Task: estimate the rev-vdW-DF2 result for the reaction Ni(Me-amd)* → Ni* + Me-amd* on Al-terminated Ni2Al3(10-11) (Me-amd: N,N'-dimethylacetamidinate).
Answer: transition-state Ni–N bond length for the bond being broken 2.96 angstrom, ν_imag of the transition state (magnitude, slab frozen) 40 cm^-1, Q_ads^TS (Bader, net) -2.75 e and ΔZPE‡ (forward) -0.01 eV

Q: What does rev-vdW-DF2 give for the reaction Ni(iPr-dad)* + O* → Ni* + CH3CH(CH3)NCH(O)CHNCH(CH3)CH3* on Ni(111) (iPr-dad: 1,4-diisopropyl-1,4-diazabutadiene) (remark: the saddle is only one stage's, and another may be higher; DFT didn't follow the whole path)?
A: The transition-state Ni–N bond length for the bond being broken is 2.07 angstrom, the carbon-oxygen distance in the activated complex (bond being formed) is 1.92 angstrom, the ν_imag of the transition state (magnitude, slab frozen) is 397 cm^-1, the Q_ads^TS (Bader, net) is -0.78 e and the ΔZPE‡ (forward) is -0.04 eV.